Calculated properties

When ZrNbMo₄S₁₂ in Cm is calculated with PET-MAD-S 1.6 (machine-learned potential) (remark: doubtful: it includes the strain energy of another functional's geometry), the energy of mixing from NbMo2S6 and ZrMo2S6 in the Cm structure is -0.092 meV/atom.